Computed values

Calculations on Ge2TeI2 (space group R-3m) with G0W0@r2SCAN (with r2SCAN's spin-orbit coupling added) yield a calculated G0W0+SOC direct band gap of 1.45 eV and a calculated minimum direct gap minus fundamental gap from G0W0 with spin-orbit coupling of 0.00 eV.
With G0W0@r2SCAN (with r2SCAN's spin-orbit coupling added), we obtain for K4AgBiSe (space group Imma) a calculated G0W0+SOC direct band gap of 1.75 eV and a calculated minimum direct gap minus fundamental gap from G0W0 with spin-orbit coupling of 0.09 eV.
Calculations on Ba2PbTiO6 (space group Fm-3m) with G0W0@r2SCAN (with r2SCAN's spin-orbit coupling added) yield a calculated G0W0+SOC direct band gap of 3.27 eV and a calculated minimum direct gap minus fundamental gap from G0W0 with spin-orbit coupling of 0.06 eV.
With G0W0@r2SCAN (with r2SCAN's spin-orbit coupling added), we obtain for SbSe2 (space group Cmc21, no. 36) a calculated G0W0+SOC direct band gap of 1.28 eV and a calculated minimum direct gap minus fundamental gap from G0W0 with spin-orbit coupling of 0.09 eV.
With G0W0@r2SCAN (with r2SCAN's spin-orbit coupling added), we obtain for ZnAl6As4Se4 (space group P-421m, no. 113) a calculated G0W0+SOC direct band gap of 2.78 eV and a calculated minimum direct gap minus fundamental gap from G0W0 with spin-orbit coupling of 0.00 eV.
Calculations on Mo2SiSe4S2 (space group P21/c, no. 14) with G0W0@r2SCAN (with r2SCAN's spin-orbit coupling added) yield a calculated G0W0+SOC direct band gap of 1.71 eV and a calculated minimum direct gap minus fundamental gap from G0W0 with spin-orbit coupling of 0.28 eV.
Calculations on lanthanum pyrosilicate (space group C2/m, no. 12) with G0W0@r2SCAN (with r2SCAN's spin-orbit coupling added) yield a calculated G0W0+SOC direct band gap of 7.58 eV and a calculated minimum direct gap minus fundamental gap from G0W0 with spin-orbit coupling of 0.14 eV.
Calculations on La3SbTe3 (space group P213, no. 198) with G0W0@r2SCAN (with r2SCAN's spin-orbit coupling added) yield a calculated G0W0+SOC direct band gap of 1.18 eV and a calculated minimum direct gap minus fundamental gap from G0W0 with spin-orbit coupling of 0.03 eV.
With G0W0@r2SCAN (with r2SCAN's spin-orbit coupling added), we obtain for B1 strontium monoxide a calculated G0W0+SOC direct band gap of 5.71 eV and a calculated minimum direct gap minus fundamental gap from G0W0 with spin-orbit coupling of 0.11 eV.
Calculations on Sr2MgCdSb2Te (space group R3m, no. 160) with G0W0@r2SCAN (with r2SCAN's spin-orbit coupling added) yield a calculated G0W0+SOC direct band gap of 1.47 eV and a calculated minimum direct gap minus fundamental gap from G0W0 with spin-orbit coupling of 0.00 eV.
Calculations on cadmium metaarsenate (space group P-31m, no. 162) with G0W0@r2SCAN (with r2SCAN's spin-orbit coupling added) yield a calculated G0W0+SOC direct band gap of 5.31 eV and a calculated minimum direct gap minus fundamental gap from G0W0 with spin-orbit coupling of 0.45 eV.
Calculations on Ac2Sn2O7 (space group Fd-3m, no. 227) with G0W0@r2SCAN (with r2SCAN's spin-orbit coupling added) yield a calculated G0W0+SOC direct band gap of 4.27 eV and a calculated minimum direct gap minus fundamental gap from G0W0 with spin-orbit coupling of 0.00 eV.
Calculations on SrPbS2 (space group I41/amd, no. 141) with G0W0@r2SCAN (with r2SCAN's spin-orbit coupling added) yield a calculated G0W0+SOC direct band gap of 1.94 eV and a calculated minimum direct gap minus fundamental gap from G0W0 with spin-orbit coupling of 0.00 eV.
With G0W0@r2SCAN (with r2SCAN's spin-orbit coupling added), we obtain for bismuth orthoniobate (space group P2/c, no. 13) a calculated G0W0+SOC direct band gap of 3.34 eV and a calculated minimum direct gap minus fundamental gap from G0W0 with spin-orbit coupling of 0.00 eV.
Calculations on Ta2Mo2O11 (space group C2/m) with G0W0@r2SCAN (with r2SCAN's spin-orbit coupling added) yield a calculated G0W0+SOC direct band gap of 3.89 eV and a calculated minimum direct gap minus fundamental gap from G0W0 with spin-orbit coupling of 0.85 eV.
With G0W0@r2SCAN (with r2SCAN's spin-orbit coupling added), we obtain for Bi5As11O23 (space group P1, no. 1) a calculated G0W0+SOC direct band gap of 3.47 eV and a calculated minimum direct gap minus fundamental gap from G0W0 with spin-orbit coupling of 0.06 eV.